Simulation summary

Within DFT (r2SCAN), a dilute Cu solute in B1 titanium carbide is found to have a ΔV_rel(Cu) of 9.7 Å³.